Formula, Symmetry, Case, Functional, Result
Mg3Pt3Ge2Sb, I-4m2, compare: mixture, BEEF-vdW, formation energy calculated with the BEEF-vdW functional -0.553 eV atom⁻¹; standard deviation σ_BEEF of the formation energy E_f 0.138 eV atom⁻¹; uncertainty in the energy above the competing-phase mixture 52 meV per atom; ensemble probability of stability against decomposition into its competing phases 26 %
ThAsS, P4/nmm, -, DFT-LDA, crystallographic density D_x 8.81 g cm⁻³; density of states at the Fermi energy 0.34 per eV per atom